DFT results

When theta-phase CuAl2, (112)[1-10] symmetric tilt GB, Ni on Cu site (one solute atom per 0.83 nm²) is calculated with RPBE (remark: not checked against measurements), the E_seg,min (from a substitutional site in bulk CuAl2, negative if bound) is -0.27 eV.
We ran PBEsol on r2SCAN geometries on interstitial Cd in ZrSi2 in Cmcm (remark: not checked against measurements; it pushes an atom of Si off its site) and found that its Cd defect formation energy (reference: elemental bulk Cd) is 3.73 eV.
We ran HSE06 on N on O's site next to interstitial Cu in monoclinic HfO2 in P21/c (charge -1, spin 1/2, on the O site with 4 Hf at a mean 2.20 Å, about C1 symmetry, nucleus: N with 1 Cu at 2.11 Å and 4 Hf at 2.14 to 2.22 Å, part of the defect, 2.11 Å from the atom with the most spin) (remark: this charge is never the stable one) and found that its principal component of A(¹⁴N) with the smallest absolute value is 0.01 MHz, its intermediate-magnitude principal value of the ¹⁴N hyperfine tensor is -0.06 MHz, its principal ¹⁴N hyperfine coupling constant of largest magnitude is 1.58 MHz and its core spin-polarisation contribution to the ¹⁴N Fermi contact term is -0.28 MHz.
We ran r2SCAN+rVV10 on a C atom (in C5H12CuNO; bonded to 3 H and C) of the adsorbed product of the step O-H* + Cu(dmap)2 → O-Cu(dmap)* + Hdmap (dmap = 1-dimethylamino-2-propoxo) on (101)-oriented α-cristobalite SiO2 with a single-silanol surface concentration of 4.9 × 10¹⁴ cm⁻² (coverage 0.61 per nm²) (remark: the product may have lower forms) and found that its bond length d(C-H) is 1.09 angstrom, its internuclear distance of the carbon-carbon bond is 1.52 angstrom and its z coordinate relative to the highest non-hydrogen atom of the slab without adsorbate is 2.8 angstrom.
When Σ3 (111)[1-10] symmetric tilt grain boundary of CsCl-structured NiAl with substitutional Ag on Al sites (1.76 solute atoms per nm²) is calculated with PBEsol + Landauer transport (remark: the same calculation in r2SCAN missed its lab check on pure metals' clean boundaries; may not be converged), the solute-induced increase in specific grain boundary resistance is 0.074 fΩ m², the RA product is 0.753 fΩ m², the average reflection probability R is 45.0 % and the Landauer conductance per unit area is 0.5970 ×10¹⁵ S/m².
When an O atom (neighbours Ga at 1.87 Å (which has 4 O), Ga at 1.95 Å (4 O), Zn at 2.07 Å (4 O), Zn at 2.16 Å (4 O); 2.89 Å from the defect) at an O vacancy (charge +2; the missing O was bonded to 3 Zn; nearest metals Zn at 2.1 Å, Zn at 2.7 Å, Zn at 2.7 Å, Ga at 3.2 Å and Zn at 3.3 Å) in Ga-Zn-O in the amorphous phase (Ga:Zn at. ratio 1:2) is calculated with r2SCAN with half a core hole (remark: such values missed their lab check; a learned potential made the glass; includes a lasting rearrangement of the glass), the O K-edge NEXAFS onset shift referenced to the same atom without the defect is -0.29 eV and the O K-edge NEXAFS centroid shift referenced to the same atom without the defect is -0.24 eV.
When the short-circuited Ta(110)/Pca2_1-ZrO2(001)/Ta(110) heterostructure (8 cation planes thick, bcc Ta strained to fit the film, abrupt single-domain model, polarization counted from cubic fluorite) is calculated with r2SCAN+rVV10 (remark: the same calculation in HSE06 missed its lab check), the electron barrier height for polarization directed away from the interface is 0.95 eV and the electron barrier height for polarization directed toward the interface is 1.43 eV.
We ran rev-vdW-DF2 on SiH4/Mo3Si(110) (Si-terminated, Si precoverage 8.9 nm⁻²) (1.35 nm² cell) and found that its Bader net charge Q_ads is -0.02 e, its adsorbate-induced work function change is -0.03 eV and its maximum harmonic vibrational wavenumber of the adsorbate is 2176 cm⁻¹.